Crystal; Functional; Reflectance (450 nm) [%]; Reflectance (550 nm) [%]; Reflectance (633 nm) [%]; Reflectance (650 nm) [%]
cubic Laves phase PuAl2; r2SCAN; 55; 53; 55; 56